Simulation summary

IrZnGa2 (space group P42/mnm)
functional: DFT-PBE
net spin moment: 0.00 μB/atom

Sn$_{3}$Ni$_{3}$Sr$_{2}$O$_{12}$ (space group C2)
functional: DFT-r2SCAN
net spin moment: 0.00 μB/atom

ScPt5P (space group P4/mmm)
functional: DFT-r2SCAN
net spin moment: 0.00 μB/atom

AlB2-type MnB2 (space group P6/mmm)
functional: DFT-PBE
net spin moment: 0.00 μB/atom
measured: saturation moment per atom = 0.0833 μB (AlB2 type, bulk magnetic measurements)

Sn$_{6}$Ir$_{7}$Zr$_{4}$ (space group Im$\bar{3}$m)
functional: DFT-PBE
net spin moment: 0.00 μB/atom

IrSm (space group Pm$\bar{3}$m)
functional: DFT-PBE
remark: 4f moments left out
net spin moment: 0.00 μB/atom

HfU$_{4}$N$_{5}$ (space group I4/mmm)
functional: DFT-r2SCAN
net spin moment: 0.00 μB/atom

NbRhSr$_{2}$O$_{6}$ (space group P2$_{1}$/m)
functional: DFT-r2SCAN
net spin moment: 0.00 μB/atom

Cr$_{2}$O$_{5}$ (space group C2/m)
functional: DFT-HSE06
net spin moment: 0.00 μB/atom

potassium manganese oxide KMnO2 (space group Pmmn, no. 59)
functional: DFT-HSE06
net spin moment: 0.00 μB/atom

CaZnOTe (space group P63mc)
functional: DFT-HSE06
net spin moment: 0.00 μB/atom

Pb$_{6}$TlPd (space group Cm)
functional: DFT-r2SCAN
net spin moment: 0.00 μB/atom